Simulation summary

formula; space group; system; functional; remark; result
gaseous SiCpF3; -; name: (cyclopentadienyl)trifluorosilane; CCSD(T)//ωB97X-D3(BJ); not checked against measurements; "vertical IP 9.22 eV; ionization energy (adiabatic) 8.83 eV"
AlSb; F-43m; cleavage on the (110) plane, cut between atomic planes 2.18 Å apart, with Al and Sb outermost on both sides; HSE06 on r²SCAN geometries; not checked against measurements; relaxed cleavage energy (sum over both faces, 1×1 cell) 1.252 J/m²
Ge(100)-(2×1), with one I on each dimer atom; -; etch step (*Ge)2(*GeI)GeI + Cl2(g) → (*Ge)2GeICl + *GeICl (Cl2 breaking the Ge-Ge dimer bond), 1.28 nm² cell; r²SCAN+rVV10; not checked against measurements; "pre-reaction adsorption energy, negative for a bound state -0.27 eV; reaction energy relative to the separated reactants -0.41 eV; best-site reaction energy, ΔEr, with the separated reactants as the zero of energy -0.77 eV"
the reaction Ti(CH3)2Cp2* → Ti(CH3)2(Cp)* + (Cp)* on Si-terminated C54-TiSi2(111) precovered with 8.8 Cl per nm²; -; 1.82 nm² cell; rev-vdW-DF2; "this method missed its lab check on clean surfaces' barriers; the surface itself rearranges; the layer rearranges into a lower form than its reference; the barrier may be far too high, as the path may not begin at the reactant's lowest pose; counts from the reactant's rearranged layer; the top may be too high, as its layer is in a higher form than the reactant's; may include a further rebuilding of the surface; a lower path may have been missed; only an estimate, as no saddle converged"; activation barrier relative to the adsorbed reactant 1.97 eV
HZO (HfZrO4); Pc; O_i center, total magnetization (μB): 0 for q = +2, 1 for q = +1, metastable minimum for q = +2; DFT-r2SCAN; "one charge is never the lowest (negative U); one vibration describes it poorly; one charge would lose its carrier to a band; the host also self-traps holes; such barriers missed their lab check, and real ones can be far lower"; hole capture barrier Eb (classical, CCD, initial charge state q = +1) 0.70 eV
amorphous 1:2:1 indium-gallium-zinc oxide; -; "Zn atom (with a share of the trapped electrons; neighbours O at 1.94, 1.97 and 2.04 Å; nearest metal In at 2.66 Å; 1.74 Å from the defect) at an O vacancy (charge 0; the missing O was bonded to 2 In, 1 Ga and 1 Zn; nearest metals Zn at 1.7 Å, In at 2.1 Å, In at 2.1 Å, Ga at 2.5 Å and In at 3.3 Å)"; DFT-r2SCAN; "such values missed their lab check; a learned potential made the glass; the sign means little, as η is near 1"; "⁶⁷Zn quadrupole coupling C_Q (eQV_zz/h) -9.6 MHz; asymmetry parameter η of the electric field gradient tensor 0.91"
diamond cubic Si; Fd-3m; Au on Si's site next to interstitial Cr, charge 0, spin 3/2, about C3v symmetry, nucleus: Si with 4 Si at 2.36 Å, 6.07 Å from the atom with the most spin, mean of 6 alike; r²SCAN on HSE06 geometries; "may be spin-contaminated; sensitive to the k-mesh"; Voronoi spin population of the atom -0.022 electrons
amorphous-phase Ga2O3; -; one triplet O2 molecule, one amorphous cell, at the diffusion path's bottleneck, nearest atom 2 Å from its center in the gas-free matrix, minimum penetrant–matrix distance O–Ga 2.14 Å; rev-vdW-DF2 on r²SCAN+rVV10 geometries; "not checked against measurements; a learned potential made the glass; bonds of the glass change; the search can miss sites where the gas takes an electron or reacts; the gas only turns or shifts at the saddle; a lower path may be missing"; "bottleneck energy of the easiest permeation path through the glass, relative to the permeant in vacuum 3.70 eV; migration energy Em (deepest site to the peak of the lowest-barrier path across the glass) 2.91 eV"
SiMe3Cl adsorbed on bare amorphous Al2O3; -; coverage 0.90 per nm², intact; r²SCAN+rVV10; "one small patch, and a learned potential made the glass; at best metastable, as a reacted form is lower in r2SCAN+rVV10"; "surface deformation energy 0.24 eV; ΔE_def of the adsorbate 0.08 eV; interaction energy of the strained adsorbate and surface in the distortion/interaction analysis -1.23 eV; non-local van der Waals contribution to the adsorption energy -0.29 eV"
the aqueous cleavage of the Ge-O bond of Ge(OH)-OGeOH (a cluster model of GeO) by H3PO4; -; 3 further explicit waters, etchant at 1 mol/L, associative path; ωB97M-V/C-PCM//B3LYP-D4; "this method missed its lab check; in ωB97M-V/SMD it lies below a neighboring minimum, so is no barrier from that side"; Gibbs free energy of the second transition state (H transfer) relative to the separated reactants at 25 °C -23.0 kJ mol⁻¹
TaN; P-6m2; Y migration by the vacancy mechanism, on Ta's site, paired with a vacancy of Ta, rich limits set by the pure elements or spontaneous vacancies, ignoring other compounds; optB86b-vdW on r²SCAN geometries; "the same calculation in r2SCAN missed its lab check; diffusion in real samples may be far faster"; "activation energy of diffusion with equilibrium vacancies, Ta-rich 6.63 eV; activation energy of diffusion with equilibrium vacancies, N-rich 3.96 eV"
rupture of the In–O linkage of In(OH)2(H2O)–OSi(OH)3 (a molecular model of indium silicate) on reaction with H3PO4 in water; -; pathway with the entering group first bound to the metal, at 1 M etchant with 3 more explicit waters; PBE0-D3(BJ)/SMD//B3LYP-D4; "this method missed its lab check; the change with temperature is unreliable; the metal has fewer neighbors than in many solids, so may react far more easily than its film; the metal may hold too few waters; ωB97M-V's barriers on metals are below measured ones; forms with a further bridge, which can be much lower, were left out"; "log10(k_Eyring/s⁻¹) per bond at 80 °C with 1 mol/L etchant 5.1; log10(k_Eyring/s⁻¹) per bond at 160 °C with 1 mol/L etchant 6.7"
amorphous 1:1:2 indium-gallium-zinc oxide; -; "O atom (bonded to 1 Ga and 3 Zn; 3.30 Å from the defect) at an O vacancy with one H 3.7 Å away (charge -1; as H on metal; the missing O was bonded to 2 Ga and 1 Zn; the metals nearest to the vacant site are Zn at 1.4 Å, In at 1.9 Å, Zn at 2.3 Å, Ga at 3.0 Å and Zn at 3.3 Å)"; DFT-r2SCAN; "such values missed their lab check; a learned potential made the glass; metals trap two of the electrons, and in HSE06 such forms are almost never as stable as charge +1; the sign means little, as η is near 1"; "¹⁷O quadrupole coupling constant (C_Q) -2.77 MHz; asymmetry parameter η of the electric field gradient tensor 0.99"
a Ga vacancy near the interface of SiO2 on GaN(1-100); -; 6.3 Å into the GaN from interface 1, at a site bonded to 4 N; DFT-HSE06; "one site in one model; the defect moves or rebonds away from this site; this method missed its lab check"; 14N isotropic hyperfine interaction at the main spin-bearing atom, charge state +2 67.1 MHz
cubic yttrium(III) oxide; Ia-3; N_O center, charge +4, C1 symmetry, local vibrational mode: the 2nd highest of 3, an asymmetric O-N-O stretch; DFT-r2SCAN; its lab check passed, but had no case like this; harmonic ¹⁴N → ¹⁵N isotope shift for the defect N atom -18.8 1/cm
hydroxylated m-HfO2(-111) with terminal and bridging OH coverages of 2.3 and 2.3 nm⁻²; -; "C atom (in C6H15O3Ti; bonded to 3 H and C; one of 4 alike) of the adsorbed product of the step O-Ti(OiPr)3* + H2O → O-Ti(OH)(OiPr)2* + iPrOH (earlier: Ti(OiPr)4 binds at O-H and loses OiPr as iPrOH), at a coverage of 0.76/nm²"; r²SCAN+rVV10; the product may have lower forms; "r(C-H) 1.09 angstrom; length of the C–C bond 1.52 angstrom; vertical distance above the highest heavy atom of the adsorbate-free surface 2.0 angstrom"